DFT results

crystal	symmetry	functional	remark	net magnetization [μB per atom]
Zn2HfO4	Fd-3m, no. 227	r2SCAN	-	0.00
Ti2C	P-3m1, no. 164	r2SCAN	-	0.00
ScFePt2	I4/mmm, no. 139	r2SCAN	-	0.78
CaBe5P4	P21/c	r2SCAN	-	0.00
berlinite-type BPO4	-	r2SCAN0	-	0.00
SrCaMnGeO6	Pc, no. 7	r2SCAN	the magnetic order is undecided	0.30
ScNi4Si2	P4_2/mnm, no. 136	r2SCAN	-	0.00
LaAu3Zn5	P2_1/m, no. 11	r2SCAN	-	0.00
Al2SnO5	C2/c, no. 15	r2SCAN+rVV10	-	0.00
BaCaSn2Sb4	I4/mmm, no. 139	r2SCAN	-	0.00
Bi14Mo5O36	C2	r2SCAN+rVV10	-	0.00
cubic CaZrF6	Fm-3m	SCAN	-	0.00
ZnSnO	I4/mmm, no. 139	r2SCAN+rVV10	-	0.00
BaCaS2	P-3m1, no. 164	r2SCAN	-	0.00
Mg2ZnO3	Immm, no. 71	r2SCAN	-	0.00
CsBiSe2	C2/c, no. 15	r2SCAN+rVV10	-	0.00